Calculated properties

## PdPtZn₂O₄ (space group R3̄m), (2+2) SL
PBEsol+DMFT results
computed VBM–CBM gap: 0.0 eV

## ZnCdSe2 (space group R3m), 1 + 1 superlattice
DFT-r2SCAN results
volume per atom: 26 A^3/atom

## Al₂SeSCl₂ (space group Pm)
vdW-DF results
hole effective mass (harmonic mean over directions): 1.216 m₀

## Ti₂FeRh (space group Fm3̄m)
MACE-MPA-0 (machine-learned potential) results
modulus of rigidity (Hill average): 63.63 GPa
Young's modulus E in the Hill approximation: 170.1 GPa
C11: 259.6 GPa
C12: 129.9 GPa
C44: 62.85 GPa
highest Gamma-point phonon wavenumber of the calculated cell: 254.6 cm⁻¹

## Fe₂CoNi₂Ir₇ (space group Cmm2), (2+2) SL
DFT-HSE06 results
remark: doubtful: it includes the strain energy of another functional's geometry
enthalpy of formation: 0.0 eV per atom

## La₂S₃ (space group P2₁/m)
TPSSh results
computed VBM–CBM gap: 1.5 eV
experiment: La2S3 (phase not stated): band gap 2.8 eV

## Po₂Bi₂S, two-dimensional (2D) nanosheet, bilayer, parallel stacking, Po over Bi
HSE12 results
valence band maximum below the vacuum level: 5.2 eV

## Ta₃Ni₂ (space group I4/mmm)
PET-OMat-S (machine-learned potential) results
bulk modulus B: 194 GPa

## AgAuO2 (space group P21/m), 2 + 2 superlattice
sX-LDA results
E_onset (α = 10 μm⁻¹): 0.942 eV
reflectance (589 nm): 34.33 %
real refractive index (589 nm): 3.111
absorption index k at 589 nm: 1.432
real refractive index (193 nm): 1.994
absorption index k at 193 nm: 1.361

## TaNbFe (space group Fmmm)
DFT-r2SCAN results
a-axis length: 5.159 Å
length of lattice vector b: 8.444 Å
c-axis length: 8.544 Å
mass density: 11.77 g/cm³
mean nearest-neighbour distance: 2.584 Å
mean interatomic distance between iron and its 10 nearest neighbouring atoms: 2.586 Å

## BaSrMg₂Si₂ (space group P4mm)
DFT-PBEsol results
enthalpy of formation: -0.4 eV per atom

## BSe, two-dimensional (2D) nanosheet
N12-SX results
valence band maximum below the vacuum level: 6.0 eV

## CaCoRuSiGe (space group P4mm), 1 + 1 superlattice
DFT-HSE06 results
remark: doubtful: it includes the strain energy of another functional's geometry
enthalpy of formation: -0.5 eV per atom

## SrAuAs (space group P6₃/mmc)
DFT-r2SCAN results
enthalpy of formation: -1.1 eV per atom

## Mg2SnGeO6 (space group Amm2), 2 + 2 superlattice
evGW0@r²SCAN results
optical transition energy (median): 12.59 eV

## MgCdCo2Ni2In2 (space group P-4m2), 1 + 1 superlattice
WC results
computed VBM–CBM gap: 0.0 eV